Calculated properties

The reaction C4H10O3P* + H2 → BuPO3H2 + H* at a full inhibitor layer of butylphosphonic acid (bound by BuPO3H2 → PC4H10O3* + ½ H2; 5.6 per nm²) on clean TiN(100) (1.78 nm² surface unit cell, gas-phase pressure of 10 Pa) was studied in transition-state theory on optB88-vdW//r2SCAN+rVV10 (remark: r2SCAN+rVV10 missed its lab check on layers' densities and losses; a higher saddle may lie on the way), where its log10 of the rate constant of the reverse reaction in s⁻¹ at 250 °C equals 10.5 and its log10 of the reaction probability at 250 °C equals -32.7.